[PBEsol] polar orthorhombic Hf0.5Zr0.5O2 (space group 29) with a cation-site Ge fraction of 6.25%, (001) film under -1% biaxial strain, one quasirandom Hf15Zr15Ge2O64 supercell, lowest of the unconstrained polarization-reversal paths found, 32 f.u. reversed (remark: not checked against measurements): switching barrier = 20.5 meV per formula unit
[HSE06 + Boltzmann transport with a constant mean free path] Ga1 Mg3 Ni2 (space group Fd-3m), cell and coordinates from the r²SCAN meta-GGA (remark: the same calculation in r2SCAN missed its lab check): apparent carrier density from the size of the mean Hall coefficient at 295 K = 4.19 ×10²² cm⁻³, Hall mobility at 295 K per nm of mean free path = 1.03 cm²/(V s)
[HSE06] bixbyite In2O3 (space group Ia-3), N on O's site next to N on O's site, charge +3, spin 1/2, about C1 symmetry, nucleus: In with 4 O at 2.06 to 2.12 Å and 2 N at 2.34 to 2.40 Å, 2.4 Å from the atom with the most spin (remark: the isotropic part lacks core polarization): isotropic ¹¹⁵In hyperfine coupling a = -34.9 MHz, axial ¹¹⁵In hyperfine coupling b (A∥ = a + 2b) = 5.79 MHz
[HSE06] epitaxial In0.5Al0.5As constrained to the in-plane lattice of its In0.5Ga0.5As(001) substrate, As atom (bonded to 2 Ga at 2.49 Å and 2 In at 2.62 Å; 9.5 Å into the In0.5Ga0.5As from the interface) in a stack (remark: one small model of the interface; the alloy is an ordered stand-in): intrinsic-atomic-orbital (IAO) charge of As (ground state) = -0.17 e
[rev-vdW-DF2//r²SCAN+rVV10] (01-12) surface of GaF3 with one extra GaF3 unit, reaction Ga(acac)* + 2 F* → GaF2(acac)(g) at the added Ga atom (originally bonded to 6 F), lateral cell area of 2.01 nm² (remark: not checked against measurements): desorption energy of the etch product = 1.93 eV
[r2SCAN] low-density amorphous structure of InGaZnO4 at 5.24 grams per cubic centimetre, O atom (bonded to 1 Ga and 3 Zn; 3.89 Å from the defect) at interstitial H (charge +1; as a hydroxyl; nearest metals Ga at 2.3 Å, Zn at 2.6 Å, Zn at 2.8 Å, Ga at 3.3 Å and In at 3.5 Å) (remark: not checked against measurements; a learned potential made the glass; without the cell's charged background, about 0.2 eV higher per unit of positive charge; with the core hole its sign may differ): initial-state O 1s binding-energy shift (relative to its element's mean in the defect-free film) = 0.40 eV, initial-state O 1s binding-energy shift (relative to the same atom without the defect) = 0.12 eV
[r²SCAN+rVV10] polar orthorhombic Hf0.5Zr0.5O2 (space group 29) with cation-site Ba at 3.12% and compensating O vacancies on 1.56% of the O sublattice, (001) film, +2% biaxial strain, Zr16Hf15BaO63 SQS cell, single domain, axis 1 = long axis, axis 3 ∥ P (fluorite reference) (remark: not checked against measurements): elastic constant C11 = 239 GPa, elastic constant C22 = 339 GPa, elastic constant C33 = 335 GPa, elastic constant C23 = 100 GPa, elastic constant C13 = 65 GPa, elastic constant C12 = 67 GPa
[optB88-vdW//rev-vdW-DF2] CHCHCHCCCO* → CHCHCHCC* + CO* on Ru(10-11) (remark: the same calculation in rev-vdW-DF2 missed its lab check): activation barrier from the adsorbed reactant = 0.24 eV
[PBEsol] Se impurity at the Σ5 (210)[001] symmetric tilt grain boundary in face-centered cubic Cu, one solute per 0.86 nm² of boundary area (remark: only its sign in r2SCAN was checked against measurements): Rice-Wang change in the work of separation per solute atom (negative if embrittling) (solute left where the cleavage finds it) = -1.38 eV
[LAK on r²SCAN geometries] amorphous mixed oxide of indium, gallium and zinc in the atomic proportions 4:2:3, O atom (bonded to 2 In and 2 Zn; 3.63 Å from the defect) at interstitial H (charge -1; as a hydroxyl; nearest metals Zn at 2.4 Å, In at 2.6 Å, In at 2.6 Å, In at 3.0 Å and In at 3.0 Å) (remark: such values missed their lab check; a learned potential made the glass; it may ionize in a larger cell; metals trap two of the electrons, and in HSE06 such forms are almost never as stable as charge +1; includes a lasting rearrangement of the glass; the sign means little, as η is near 1): quadrupole coupling C_Q of ¹⁷O = 1.59 MHz
[HSE06 on r²SCAN+rVV10 geometries] planar-constrained hexagonal h-AlN with 33.3% of the cations replaced by Gd, stress-free, Al32Gd16N48 SQS supercell, one configuration (remark: not checked against measurements; 4f levels left out): highest filled level relative to the wurtzite phase's (aligned at the anions) = 0.84 eV, lowest empty level relative to the wurtzite phase's (aligned at the anions) = -0.54 eV
[ωB97M-V/SMD//B3LYP-D4] the sixth transition state in the aqueous cleavage of the Si-N bond of Si(NH2)2(OH)-NHSiH3 (a cluster model of silicon nitride) by acetic acid, 3 further explicit waters, etchant at 1 mol/L, associative path; at this point: H transfer: Si-N Wiberg bond order (bond to the leaving group) = 0.45, intrinsic atomic orbital charge on the central Si = 1.75 e, intrinsic atomic orbital charge on the leaving N = -0.94 e
[r²SCAN + one-dimensional multiphonon theory with HSE06 coupling] cubic diamond (carbon), substitutional aluminum impurity, M_tot = 1 μ_B at q = 0, M_tot = 0 μ_B at q = -1 (remark: the carrier changes its orbital on the way; from an extrapolated curve; other routes probably dominate; such values missed their lab check badly, and real capture can be far faster): direct multiphonon capture cross-section at 300 K (hole capture at charge -1) = 3.5e-15 cm²
[LDA] w-AlN:B with B at 16.7% of cation sites, filling adjacent (0001) cation layers successively, unstrained Al40B8N48 supercell (remark: the same calculation in r2SCAN+rVV10 missed its lab check): optical permittivity perpendicular to c = 4.61, optical permittivity along c = 4.74
[PBEsol] polar orthorhombic ZrO2 (space group 29) with cation-site Gd at 6.25% and compensating O vacancies on 1.56% of the O sublattice, biaxially strained (+2%) (001) film, single Zr30Gd2O63 SQS, coherent polarization reversal, O-crossing path through Pbcm (cation planes traversed) (remark: the same calculation in r2SCAN+rVV10 missed its lab check; real films switch at far lower fields): intrinsic coercive field from the path's steepest slope (forward) = 15.6 MV/cm, intrinsic coercive field from the path's steepest slope (backward) = 14.4 MV/cm
[r²SCAN-D4/SMD//B3LYP-D4 with no outer waters] [Sn(H2O)5]²⁺ + C2H6O7P2²⁻ = [Sn(C2H6O7P2)(H2O)3] + 2 H2O (aqueous), ligand, in any protonation state: 1-hydroxyethane-1,1-diphosphonate (remark: the same calculation in ωB97M-V/SMD missed its lab check; the method's mean absolute error on like measurements is 8.8 log units): log10 of the binding constant at 25 °C = 19.1